PBE predicts that Ge3Si2C [P3m1] has a density of states within about 0.2 eV of the Fermi level of 0.081 states/eV per atom.